Calculations on an In atom (with a share of the trapped electrons; neighbours O at 2.05, 2.10, 2.15 and 2.22 Å; nearest metal In at 2.81 Å; 5.82 Å from the defect) at an O vacancy holding one H (charge -1; as H on metal; the missing O was bonded to 2 Ga and 1 Zn; nearest metals Ga at 1.8 Å, Zn at 2.0 Å, Ga at 2.8 Å, Zn at 3.1 Å and Zn at 3.6 Å) in amorphous InGaZnO4 of low density (5.24 g/cm³) with r2SCAN meta-GGA (remark: such values missed their lab check, which had only other elements; a learned potential made the glass; it may ionize in a larger cell; metals trap two of the electrons, and in HSE06 such forms are almost never as stable as charge +1; the sign means little, as η is near 1) yield a quadrupole coupling C_Q of ¹¹⁵In of -187 MHz and a field-gradient asymmetry η of 0.97.